Simulation summary

HSE06 gives an O vacancy near the interface of amorphous HfO2 on amorphous InGa3Zn2O8 (6.3 Å into the amorphous InGa3Zn2O8 from interface 2, at a site bonded to 3 Ga + 1 Zn) (remark: one site in one model; one charge is only metastable; the glass itself may hold the carrier; a nearby site is lower; a lower state of another sort isn't counted; a lower structure may be missing; this method missed its lab check) a +2/+1 trap level above the valence band edge of amorphous InGa3Zn2O8 of 2.89 eV, a CTL (+2/+1) depth below the a-InGa3Zn2O8 CBM of -0.03 eV, a +2/+1 trap level above the valence band edge of amorphous HfO2 of 2.63 eV and a CTL (+2/+1) depth below the a-HfO2 CBM of 2.92 eV.
r2SCAN predicts that O vacancy in the vicinity of the a-InGa3Zn2O8/a-Al2O3 interface (5.2 Å into the amorphous Al2O3 from interface 1) (remark: one site in one model; one charge is only metastable; a lower structure may be missing; the same calculation in HSE06 missed its lab check) has a +2/+1 trap level above the valence band edge of amorphous InGa3Zn2O8 of 2.71 eV and a +2/0 trap level above the valence band edge of amorphous InGa3Zn2O8 of 2.76 eV.